Calculated properties

orthorhombic ordered Sn0.125Si0.875 (Amm2, No. 38); PBEsol; calculated E_LUMO − E_HOMO: 0.088 eV
monoclinic AlAs6Ga3In2 (Pm, No. 6), point defect Ge_Ga (site 1 of 3), 1 in 6; LDA; calculated E_LUMO − E_HOMO: 0.000 eV